Q: What does PBEsol, on the structure from r²SCAN give for Pb2BiF7 (No. 8)?
A: The electronic permittivity in PBEsol is 3.5.